compound & space group & case & method & result & expt. \\
\hline
SrPdZn & P-6m2, hexagonal & - & PET-OMat-S (machine-learned potential) & lowest optical phonon at the zone centre (negative if imaginary) 83.16 cm⁻¹ & - \\
ordered Cd0.75Hg0.25S0.5Se0.5 & R3m, rhombohedral & +1.12% shear, axes [0001] and [11-20] & DFT (PBEsol) & lowest optical phonon at the zone centre (negative if imaginary) 21.36 cm⁻¹ & - \\
Ba2As & I4/mmm, tetragonal & biaxially strained by +3% in the (100) plane & HSE03 & lowest optical phonon at the zone centre (negative if imaginary) -46.75 cm⁻¹ & - \\
ordered Pt4PdZn0.5Hg0.5 & I4/mmm, tetragonal & - & DFT (r2SCAN) & lowest optical phonon at the zone centre (negative if imaginary) 42.69 cm⁻¹ & - \\
AgCuHgGeS4 & I-4 & - & PET-MAD-S 1.6 (machine-learned potential) & lowest optical phonon at the zone centre (negative if imaginary) 32.89 cm⁻¹ & - \\
zinc blende mercury selenide & - & biaxially strained by -3% in the (111) plane & DFT (PBEsol) & lowest optical phonon at the zone centre (negative if imaginary) 129.5 cm⁻¹ & - \\
magnesium selenide & R3m, rhombohedral & - & DFT (PBEsol) & lowest optical phonon at the zone centre (negative if imaginary) 35.06 cm⁻¹; mean electronic relative permittivity 4.756; long-wavelength refractive index (mean over directions) 2.181; birefringence (extraordinary less ordinary index) 0.024 & MgSe (phase not stated): refractive index 2.44 (at 589 nm); MgSe (rock-salt, Fm-3m): electronic permittivity 5.95 \\
Mg3Hg2Te5 & R3m & at 2 GPa & hybrid DFT (HSE06) & lowest optical phonon at the zone centre (negative if imaginary) 16.52 cm⁻¹ & - \\